Simulation summary

compound & symmetry & functional & result \\
\hline
trigonal Ge$_{4}$Ni & P3$_{1}$21, #152 & HSE06 & density of states within about 0.4 eV of the Fermi energy 0.308 states/eV per atom \\
trigonal FeIrNi$_{6}$ & P$\bar{3}$m1, #164 & r2SCAN & density of states within about 0.4 eV of the Fermi energy 0.937 states/eV per atom; spin polarisation near the Fermi level -61.01 %; maximum local spin moment 3.223 μ_B \\